BiF6In (R-3, No. 148) / PET-MAD-S 1.6 (machine-learned potential) (remark: doubtful: it relaxed to a cell whose proportions differ from the given one's by over 8%) / bulk modulus 17 GPa
AuMgPtSc (P4mm, No. 99) / PET-MAD-S 1.6 (machine-learned potential) / bulk modulus 91 GPa
CSi9 (I-4, No. 82) / GGA-PBEsol / bulk modulus 109 GPa
BaBiO6Pd (P312, No. 149) / GGA-PBEsol / bulk modulus 84 GPa
CdMgSTe (R3m, No. 160) / GGA-PBEsol / bulk modulus 45 GPa
inverse Heusler Mn2FeAl (F-43m) / HSE (remark: doubtful) / bulk modulus 87 GPa
Mo4TaW (Cmmm, No. 65) / GGA-PBEsol / bulk modulus 278 GPa
AlGaMn (P42/mmc, No. 131) / GGA-PBEsol / bulk modulus 114 GPa
GaSnSr2 (Amm2, No. 38) / SevenNet-l3i5 (machine-learned potential) / bulk modulus 30 GPa
titanium orthosilicate (Cmmm, No. 65) / vdW-DF3-opt1 / bulk modulus 257 GPa
MgCdMo2N4 (P-3m1) / PET-OMat-S (machine-learned potential) / bulk modulus 218 GPa
HgMn3Se2Te2 (P3m1, No. 156) / PET-OMat-S (machine-learned potential) (remark: not the ground state) / bulk modulus 37 GPa
RbInSe (Cmcm) / PET-MAD-S 1.6 (machine-learned potential) / bulk modulus 25 GPa
CdH6IrNa (F-43m, No. 216) / MACE-MPA-0 (machine-learned potential) / bulk modulus 64 GPa
TiMnRhGe (F-43m) / PET-OMat-S (machine-learned potential) / bulk modulus 191 GPa
Al2BiGa2P3 (P3m1, No. 156) / GGA-PBEsol / bulk modulus 69 GPa